Simulation summary

We ran HSE06 on elpasolite Cs2LiLuCl6 and found that its computed least direct gap is 6.72 eV. When Ca3H2F4 in P-3m1 is calculated with HSE06, the computed least direct gap is 6.48 eV.